First-principles data

- Ruddlesden-Popper Sr3Fe2O6 (I4/mmm): HSE06 computed band gap 3.32 eV
- monoclinic CaLaMgTaO6 (Pc): r2SCAN+rVV10 bulk modulus 158 GPa